Computed values

According to a dielectric-dependent hybrid+SOC, the KNbO3/PbSnO3 interface, strained to KNbO3 (001) has a VBO (first layer relative to the second layer) of -0.380 eV, a calculated band gap E_g of the first layer of 2.889 eV and a calculated band gap E_g of the second layer of 3.180 eV.
At the HSE06+SOC level, In0.9375Ga0.0625As0.875Sb0.125/Hg0.3125Cd0.5625Mg0.125Se on InP0.5Sb0.5(110) (remark: a layer has next to no gap) shows a VBO (first layer relative to the second layer) of 0.771 eV, a calculated band gap E_g of the first layer of -0.032 eV and a calculated band gap E_g of the second layer of 0.906 eV.
At the r2SCAN+rVV10 level, Ag2F(01-11) [P-3m1] grown on SmSI(0001) [R-3m] shows a shortest interatomic distance across the interface of 3.08 Å and an interfacial dipole of 0.67 eV.
At the r2SCAN with HSE06 band edges level, an Au5Sn/AlN(10-10) stack (remark: this method failed its lab check) shows an electron barrier height of 2.89 eV and a hole barrier height of 2.72 eV.
According to r2SCAN+rVV10 with HSE06 band edges, F-43m GaAs(110) on Pnnm RuAs2(010) has a VBO (film relative to the substrate) of 0.73 eV and a CBO (film relative to the substrate) of 1.04 eV.
At the a dielectric-dependent hybrid+SOC level, the β-Al0.25Ga1.75O3/β-Al1.25In0.25Ga0.5O3 interface, strained to β-Ga2O3 (001) (remark: this method failed a lab check: barrier for holes) shows a VBO (first layer relative to the second layer) of 0.219 eV.
According to r2SCAN+rVV10, MgF2(100) [P42/mnm] grown on Al2O3(01-12) [R-3c] has a separation work of 1.68 J m-2, a shortest interatomic distance across the interface of 1.75 Å and an interfacial dipole of 1.01 eV.
According to HSE06+SOC, the Al0.3125Ga0.6875Sb/Al0.5Ga0.5Sb interface, strained to GaSb (001) has a CBO (second layer relative to the first layer) of 0.119 eV, a VBO (first layer relative to the second layer) of 0.082 eV, a calculated band gap E_g of the first layer of 0.984 eV and a calculated band gap E_g of the second layer of 1.184 eV.